Mn3ZnCo2Ga2N2 [Fmmm]
functional: PBEsol
net magnetic moment: 0.45 μB per atom

half-Heusler NiMnSb [F-43m], (110) surface, 4.2 Å film
functional: PBEsol
net magnetic moment: 1.34 μB per atom

trigonal PdNi [P-3m1]
functional: LDA
net magnetic moment: 0.49 μB per atom

L12 CuNi3
functional: PBE
net magnetic moment: 0.36 μB per atom

monoclinic Ta2CrWN4 [Pm]
functional: PBEsol
net magnetic moment: 0.19 μB per atom

monoclinic HfVO4 (001) surface [P21], 5.0 Å thick film
functional: r²SCAN
net magnetic moment: 0.17 μB per atom

Co, (110) slab, around 9 angstroms thick, outermost cobalt swapped out for iron
functional: PBEsol
net magnetic moment: 1.99 μB per atom

B20 MnSi (001) surface [P213], 4.5 Å thick film
functional: PBEsol
net magnetic moment: 1.11 μB per atom

orthorhombic FeNiB (010) surface [Ima2], 5.0 Å thick film
functional: PBEsol
net magnetic moment: 0.82 μB per atom

tetragonal Fe2SeTe [P4mm]
functional: LDA
net magnetic moment: 1.07 μB per atom

orthorhombic Pd2Ni3 (001) surface [Immm], 6.6 Å thick film
functional: PBEsol
net magnetic moment: 0.59 μB per atom

trigonal CaMn2PAs [P3m1]
functional: r²SCAN
net magnetic moment: 0.98 μB per atom

monoclinic Mn2Fe2Co (100) surface [C2/m], 5.7 Å thick film
functional: r²SCAN
net magnetic moment: 2.97 μB per atom

orthorhombic Fe2PtPd [Pmmm]
functional: PBE
net magnetic moment: 1.62 μB per atom

orthorhombic FeTe2 (010) surface, 9.2 Å thick film
functional: PBEsol
net magnetic moment: 0.31 μB per atom

naquite (FeSi), (001)-oriented surface, 8.8 Å thick film
functional: r²SCAN
net magnetic moment: 0.70 μB per atom

Cs3CoF6 [Fm-3m], (110) surface, 10.2 Å film
functional: HSE06
remark: not the ground state; doubtful: the run may have ended in a false, metastable or unconverged electronic or spin state
net magnetic moment: 0.33 μB per atom

VSn2PtS8 [P2]
functional: PBE+D3(BJ)
net magnetic moment: 0.09 μB per atom

KCoMnAs2 [I-4m2], (100) surface, 7.6 Å film
functional: LDA
net magnetic moment: 0.59 μB per atom

Co3Ga [P63/mmc]
functional: r²SCAN
net magnetic moment: 1.14 μB per atom

rhombohedral MnCu [R-3m]
functional: PBE
remark: not the ground state
net magnetic moment: 1.38 μB per atom

cubic Co3Fe [Pm-3m]
functional: LDA (VWN)
net magnetic moment: 1.73 μB per atom

CoICl, 2D form
functional: optB86b-vdW
net magnetic moment: 0.53 μB per atom

tetragonal Co2NiCu [I4/mmm]
functional: PBEsol
net magnetic moment: 0.96 μB per atom

Fe2InSb [P21], (100) surface, 5.0 Å film
functional: PBEsol
net magnetic moment: 1.14 μB per atom

rhombohedral CdMnS2 (11-20) surface [R3m], 6.1 Å thick film
functional: PBEsol
remark: not the ground state
net magnetic moment: 1.25 μB per atom

monoclinic FeNi2Br6 [C2/m]
functional: PBEsol
net magnetic moment: 0.89 μB per atom

TiCrS4 [P2/m], sheet, 1 layer
functional: HSEsol
net magnetic moment: 0.38 μB per atom

TiGa3O6 [R3]
functional: r²SCAN
net magnetic moment: 0.10 μB per atom

L10 NiPt [P4/mmm], (110) surface, 3.8 Å film
functional: PBE
net magnetic moment: 0.65 μB per atom

tetragonal Ni3Fe (100) surface [I4/mmm], 7.1 Å thick film
functional: PBE
net magnetic moment: 1.22 μB per atom

NiGaS2Cl2, sheet
functional: PBEsol
net magnetic moment: 0.01 μB per atom